Calculations on a-HfO₂ with a Ti₃Pt metal gate with r²SCAN (remark: a learned potential made the glass; this method failed a lab check: effective work function on HfO₂) yield an effective work function of 3.638 eV.
With r2SCAN+rVV10, we obtain for the tetragonal Zr₅Te₄(100)/monoclinic InTaO₄(110) interface (remark: this method failed a lab check: work of separation) a work of separation of 1.50 J/m².